ZnCdSiO4 in Cm, neutral oxygen monovacancy (site 2 of 6), 28-site supercell | B3PW91 | calculated widest gap in the density of states around EF 2.746 eV | calculated energy of the lowest unoccupied state relative to the highest occupied state 2.746 eV
Zn3Ag9Sr in C2/m, neutral zinc monovacancy (10-fold site), pure-element reservoirs, 26-atom supercell | HSE (remark: doubtful: it includes the strain energy of another functional's geometry) | formation energy 0.90 eV
CoScCa3O6 in R-3c, zinc substitutional on cobalt, substituted fraction x = 1/4 | PBE0 (remark: doubtful) | calculated widest gap in the density of states around EF 2.459 eV
CuF3, neutral Cu vacancy in a sheet, 32-atom cell, F-rich | GGA-PBEsol (remark: doubtful: two programs disagree under PBEsol) | formation energy 1.19 eV
TaNb4Se4 in I4/m | r²SCAN | volume per atom 18.9 Å3/atom
Ni2Pd9Te in P4/mmm, neutral palladium monovacancy (site 4 of 4), 24-site supercell | GGA-PBEsol (remark: doubtful) | net spin magnetisation per cell 5.197 μ_B
(010) NiNaO2 surface in P21/c, 9.0 Å thick film | HSE (remark: doubtful: it includes the strain energy of another functional's geometry) | E_surf 1.19 J/m2
VZr3S8 in R-3m, isolated sheet, 1L | r2SCAN+D3(BJ) | formation energy per atom -1.54 eV per atom